According to HSE06+SOC, In0.0625Al0.9375P/Al0.375Ga0.625P on GaP(001) has a ΔE_c (Al0.375Ga0.625P relative to In0.0625Al0.9375P) of 0.348 eV, a ΔE_v (In0.0625Al0.9375P relative to Al0.375Ga0.625P) of -0.283 eV, a calculated E_g(In0.0625Al0.9375P) of 2.150 eV and a calculated E_g(Al0.375Ga0.625P) of 2.215 eV.
At the r2SCAN+rVV10 level, orthorhombic Sr2Ta2O7(010) covered by tetragonal TiAl3(001) shows a minimum interfacial distance of 1.95 Å and a potential step due to the interface dipole of 1.09 eV.
At the HSE06 level, interfacial As-site Sb in the AlAs/GaAs(001) heterostructure (impurity sheet density 1.56×10¹⁴ cm⁻²) shows an energy to transfer the dopant from the GaAs interior to the interface of 0.00 eV, an energy to transfer the dopant from the AlAs interior to the interface of -0.27 eV, an impurity energy difference (AlAs bulk minus GaAs bulk) of 0.27 eV and a band offset shift (AlAs − GaAs) of 0.00 eV.
According to HSE06, a chalcopyrite CuAlTe2(110)/cubic InAs(110) junction has a ΔE_v (CuAlTe2 relative to InAs) of 0.06 eV.
According to a dielectric-dependent hybrid+SOC, the β-(Al0.25Ga0.75)2O3–β-AlGaO3 heterointerface (substrate: β-Ga2O3(010)) has a ΔE_c (β-AlGaO3 relative to β-(Al0.25Ga0.75)2O3) of 0.598 eV, a calculated E_g(β-(Al0.25Ga0.75)2O3) of 5.440 eV and a calculated E_g(β-AlGaO3) of 6.116 eV.
According to r2SCAN+rVV10, hexagonal MnTe(11-20) covered by orthorhombic TiSi(001) (remark: this method failed a lab check: work of separation) has an interfacial work of separation of 1.18 J m⁻².
At the HSE06+SOC level, the Al0.8125Ga0.1875As0.625Sb0.375–InAlAs (In content 50%) heterointerface (substrate: InP(001)) shows a ΔE_c (In0.5Al0.5As relative to Al0.8125Ga0.1875As0.625Sb0.375) of -0.379 eV, a ΔE_v (Al0.8125Ga0.1875As0.625Sb0.375 relative to In0.5Al0.5As) of 0.286 eV, a calculated E_g(Al0.8125Ga0.1875As0.625Sb0.375) of 1.522 eV and a calculated E_g(In0.5Al0.5As) of 1.429 eV.
At the r2SCAN+rVV10 with HSE06 band edges level, monolayer WTeSe stacked on monolayer Mo0.5W0.5S2 shows a ΔE_c (WTeSe relative to Mo0.5W0.5S2) of 0.107 eV.
According to r2SCAN+rVV10, Ir(111) on Si2N2O(010) (sinoite structure) (remark: this method failed its lab check) has an interfacial work of separation of 2.36 J m⁻², a work of adhesion (capped at twice the metal surface energy) of 2.36 J m⁻² and a contact angle of 101 degrees.
According to r2SCAN, a NbCrN contact on Si(111) has an interfacial energy per unit area (γ_int) of 0.47 J m⁻².
At the r2SCAN+rVV10 with HSE06 band edges level, a rhombohedral MgAl2Se4(0001)/trigonal GaAsO4(0001) junction shows a ΔE_v (MgAl2Se4 relative to GaAsO4) of 3.22 eV and a ΔE_c (MgAl2Se4 relative to GaAsO4) of -0.13 eV.
According to r2SCAN+rVV10, a Pd(111)/TiO2(110) (brookite structure) stack (remark: this method failed a lab check: a work of adhesion's change between two substrates) has an interfacial work of separation of 0.97 J m⁻², a work of adhesion (capped at twice the metal surface energy) of 0.97 J m⁻² and a contact angle of 119 degrees.